Mo in place of one Si atom in the top plane of the Si-terminated hexagonal MoSi2(10-11) surface / r2SCAN+rVV10 on rescaled rev-vdW-DF2 geometries (remark: the same calculation in rev-vdW-DF2 missed its lab check on pure metals) / substitution energy of Mo for Si relative to bulk Mo and bulk Si: 1.78 eV / energy of the impurity at this site relative to the same kind of site 4.5 Å deep (negative means more stable here): -0.66 eV
Ti in place of one Sc atom 2.6 Å below the Sc-terminated ScSi(010) surface, axes c < a < b / r2SCAN+rVV10 on rescaled rev-vdW-DF2 geometries (remark: the same calculation in rev-vdW-DF2 missed its lab check on pure metals) / substitution energy of Ti for Sc relative to bulk Ti and bulk Sc: 0.51 eV / energy of the impurity at this site relative to the same kind of site 4.8 Å deep (negative means more stable here): 0.00 eV